Computed values

Within transition-state theory on RPBE//r2SCAN+rVV10, the etch step (*O)3SiH + HF(g) + H2O(g) → (*O)2SiHF + *OH + H2O(g) (HF breaking the Si-O back bond, with H2O as the proton's relay) on α-cristobalite SiO$_2$ (101) slab, Si-H coverage 4.9 nm⁻² (1.63 nm² cell) (remark: r2SCAN+rVV10 missed its lab check on barriers) is found to have a log10 of the rate constant in s⁻¹ for passage from the adsorbed state through the TS at 25 °C of -7.7.